Computed values

Sr2MnSn2O8 (C2/m) by r²SCAN+U → root-mean-square displacement of Sr along one axis at 0 K 0.039 Å, root-mean-square displacement of Mn along one axis at 0 K 0.035 Å, root-mean-square displacement of Sn along one axis at 0 K 0.031 Å, root-mean-square displacement of O along one axis at 0 K 0.055 Å
Sr2Ca2As2O (I4/mmm, no. 139) by r²SCAN and r²SCAN+rVV10 → high-frequency dielectric constant 6.77, lattice contribution to the permittivity ε_latt 11.1, refractive index 2.60, double refraction 0.098, normal-incidence reflectance below the band gap 0.198, αe 26.7 Å³ per formula unit